{"compound": "BaAg₂SiO₃Se", "space_group": "Cmm2, no. 35", "method": "DFT (PBEsol)", "remark": "doubtful: the gap is so narrow that the bands may be inverted", "electron effective mass m* [m₀]": 0.31}
{"compound": "ZnMoO₄", "space_group": "C2/c, no. 15", "method": "r2SCAN meta-GGA", "electron effective mass m* [m₀]": 3.94}